## Hf6RhSn2 (P-62m), Sc substituting for Hf (13-fold site), 1 in 18
r2SCAN+rVV10 results
ΔE_sub: -0.2 eV